At the MPB, on r2SCAN with the gap of HSE06 level, trigonal AcGaN2 in P3121, trigonal shows a minimum pitch between two waveguides at 532 nm of 581 nm.